Computed values

- H(ads) on NbSi$_2$(10$\bar{1}$2) (Si termination, SiCl precoverage 3.9 nm⁻²), 1.53 nm² surface supercell: rev-vdW-DF2 (remark: this method missed its lab check on clean surfaces) formation energy referenced to gas-phase H$_2$ -0.08 eV, weakening of adsorption relative to the clean surface (positive if weaker) 0.37 eV
- vacant oxygen site near the boundary between amorphous Al$_2$O$_3$ and the ($\bar{2}$01) face of β-phase Ga$_2$O$_3$, 1.1 Å into the β-Ga2O3 from interface 1, at a site bonded to 3 Ga, Fermi level at the VBM of β-Ga2O3, against O2 molecules: r2SCAN (remark: one site in one model; not converged with the cell's size; not checked against measurements) ΔE$_f$, charge state +2 1.50 eV
- Al(N(CH3)3) adsorbed on Al-terminated D023-ZrAl3(110): r2SCAN+rVV10//rev-vdW-DF2 (remark: the same calculation in rev-vdW-DF2 missed its lab check) ΔE$_{form}$ (ref. Al(s), CH$_4$(g), NH$_3$(g), H$_2$(g)) 2.03 eV
- CC(O)CHC(CF2)O adsorbed on Al/Cu-terminated η2-CuAl(001) (axes b < c < a): rev-vdW-DF2 (remark: this method missed its lab check) energy of formation from CH$_4$(g), H$_2$O(g), HF(g) and H$_2$(g) 6.68 eV
- SiH$_2$Cl adsorbed on the silicon-terminated (112) face of tetragonal WSi$_2$ already covered with 6.4 bromine atoms per square nanometer, 1.24 nm² surface supercell: RPBE//rev-vdW-DF2 (remark: the same calculation in rev-vdW-DF2 missed its lab check on clean surfaces; the surface itself rearranges; the layer rearranges into a higher form than its reference, and a lower one may exist; the layer has a lower arrangement that the search missed) formation energy E$_f$ with respect to gaseous SiH$_4$, HCl and H$_2$ 0.22 eV, weakening of adsorption relative to the clean surface (positive if weaker) 1.42 eV
- CH$_3$CHOH on O/Mo(110) at an O precoverage of 10.7 atoms/nm², 1.12 nm² surface supercell: RPBE//rev-vdW-DF2 (remark: the same calculation in rev-vdW-DF2 missed its lab check on clean surfaces; the layer has a lower arrangement that the search missed) formation energy E$_f$ with respect to gaseous CH$_4$, H$_2$O and H$_2$ 2.43 eV
- PtAl$_2$ (Fm$\bar{3}$m), neutral Al monovacancy, rich limits from the elemental reference phases or the onset of spontaneous vacancy formation, neglecting secondary compound phases: PBEsol on r2SCAN geometries (remark: not checked against measurements) formation energy in the Pt-rich limit 1.21 eV, formation energy in the Al-rich limit 2.51 eV
- CHCCHCCH adsorbed on the Ir (100) facet: rev-vdW-DF2 (remark: this method missed its lab check) ΔE$_{form}$ (ref. CH$_4$(g) and H$_2$(g)) 4.13 eV
- SiOC(CH3)(CHC(CH3)(O)) adsorbed on Sc/Si-terminated ScSi(010) (axes c < a < b): r2SCAN+rVV10//rev-vdW-DF2 (remark: the same calculation in rev-vdW-DF2 missed its lab check) energy of formation from CH$_4$(g), H$_2$O(g), SiH$_4$(g) and H$_2$(g) 3.10 eV
- OH adsorbed on silicon-terminated Mo$_3$Si(110) after deposition of 14.8 at./nm² of silicon, 1.35 nm² surface supercell: rev-vdW-DF2 (remark: this method missed its lab check on clean surfaces; the layer has a lower arrangement that the search missed) ΔE$_{form}$ (ref. H$_2$O(g) and H$_2$(g)) -0.94 eV, weakening of adsorption relative to the clean surface (positive if weaker) -0.15 eV
- atomic O adsorbed on Ru(0001) precovered with 2.9 PF3 per nm², 1.02 nm² cell: rev-vdW-DF2 (remark: this method missed its lab check on clean surfaces) ΔE$_{form}$ (ref. H$_2$O(g) and H$_2$(g)) -0.58 eV, weakening of adsorption relative to the clean surface (positive if weaker) 0.05 eV
- SiHI$_2$ adsorbed on silicon-terminated PtSi(011) (lattice axes b < a < c) with a precoverage of 15.8 Si per nm², 1.58 nm² surface supercell: rev-vdW-DF2 (remark: this method missed its lab check on clean surfaces; the surface itself rearranges; the search may have missed a lower arrangement of the layer) formation energy E$_f$ with respect to gaseous HI, SiH$_4$ and H$_2$ -2.58 eV, weakening of adsorption relative to the clean surface (positive if weaker) 0.06 eV
- SiH3SiHSiH3 adsorbed on Si-terminated IrSi(011) (axes b < a < c) precovered with 2.5 CH2CHCH2 per nm², 1.57 nm² cell: RPBE//rev-vdW-DF2 (remark: the same calculation in rev-vdW-DF2 missed its lab check on clean surfaces; the layer rearranges into a higher form than its reference, and a lower one may exist; an adsorbate has partly split) ΔE$_{form}$ (ref. SiH$_4$(g) and H$_2$(g)) 0.24 eV
- interstitial H near the Al$_2$SiO$_5$/GaN(0001) interface, 2.8 Å into amorphous Al$_2$SiO$_5$ from interface 2 (N face, (000$\bar{1}$), of GaN against Al$_2$SiO$_5$), bonded to 1 O at charge +1 and to 1 Al at charge -1, E$_F$ at the GaN VBM, vs. H$_2$ molecules: r2SCAN (remark: one site in one model; its depth differs with its charge; not checked against measurements) ΔE$_f$, charge state -1 2.52 eV
- vacant O site near the interface of orthorhombic-phase HfO$_2$(100) on amorphous SiO$_2$, 4.6 Å into the amorphous SiO2 from interface 2, at a site bonded to 2 Si, Fermi level at the VBM of orthorhombic HfO2, against O2 molecules: HSE06 (remark: one site in one model; not checked against measurements) ΔE$_f$, charge state +1 4.48 eV, ΔE$_f$, charge state 0 5.23 eV
- Ni(CO) adsorbed on Ni-terminated δ-Ni2Si(100) (axes b < a < c) precovered with 15.3 Si per nm², 1.05 nm² cell: optB88-vdW//rev-vdW-DF2 (remark: the same calculation in rev-vdW-DF2 missed its lab check on clean surfaces) ΔE$_{form}$ (ref. Ni(s), CH$_4$(g), H$_2$O(g), H$_2$(g)) 0.85 eV, weakening of adsorption relative to the clean surface (positive if weaker) 0.02 eV
- H_i near the nitrided SiO$_2$/4H-SiC(11$\bar{2}$0) interface, 6.8 Å into the 4H-SiC from interface 2, bonded to 1 C at charge +1, bonded to 4 Si at charge -1, Fermi level at the VBM of 4H-SiC, against H2 molecules: HISS (remark: one site in one model; its depth differs with its charge; not checked against measurements) ΔE$_f$, charge state -1 4.68 eV
- cyclic CCCH$_2$CHCHCHCHCH adsorbed on the Rh(100) surface: rev-vdW-DF2 (remark: this method missed its lab check) ΔE$_{form}$ (ref. CH$_4$(g) and H$_2$(g)) 6.89 eV